Simulation summary

When the O_i defect in orthorhombic BaTi4O9 (Pmmn) is calculated with r2SCAN with HSE06 band edges (remark: further charges may be stable), the (2-/0) defect level above the top of the valence band is 2.30 eV and the (2-/0) defect level below the bottom of the conduction band is 2.14 eV. We ran r2SCAN+U on the (001) surface of anapaite (Ca2Fe(PO4)2·4H2O) (top layer O, then OH, from the bulk band edges) and found that its electron affinity is 2.2 eV. When the hexagonal Au2InGa2 (10-10) surface (P63/mmc) (top layer a half layer of In, then AuGa) is calculated with DFT-r2SCAN, the specific surface energy is 0.8 J m⁻². When the triclinic NaCuZr2F11 (010) surface (P-1) (top layer F, then F and Zr, from the bulk band edges) is calculated with DFT-r2SCAN, the electron affinity is 6.1 eV. We ran r2SCAN with HSE06 band edges on Pb on Bi's site in BiSb3O9 (P21/m) (in equilibrium with the phases into which the crystal would decompose) and found that its energy of defect formation with the Fermi level at the gap centre is 1.15 eV. When a self-trapped hole in Na3NdSc2Te6 (C2/m) is calculated with r2SCAN+rVV10 (remark: no self-trapped carrier was found), the self-trapping energy E_ST is 0.00 eV. When the orthorhombic Sm3Os (001) surface (Pnma) (top layer 2 Sm, then Sm) is calculated with DFT-r2SCAN, the change in distance of the outermost Sm atoms from the slab midplane on relaxation is -0.04 Å. We ran DFT-r2SCAN on a random mixed crystal of Nb1.286Hf3.714Te4 (I4/m) and found that its ΔH_f is -0.7 eV/atom.